Computed values

compound	space group	method	result
rhombohedral PtSrF6	#148	r2SCAN	net magnetization 0.00 μB per atom
rhombohedral GaPdLi3	#160	PBEsol	enthalpy of formation -0.43 eV per atom